Calculated properties

nitrogen-on-oxygen substitutional defect in InGaZnO4 (amorphous, 3 K/ps cooling), at an O site originally bonded to Zn at 1.98 Å, In at 2.15 Å, In at 2.17 Å, In at 2.19 Å; HISS (remark: a learned potential made the glass; not checked against measurements, and a related check on crystals missed; one site in one model); charge-state transition level (1-/1+) under the CBM 1.46 eV; charge-state transition level (1-/1+) referenced to the VBM 2.10 eV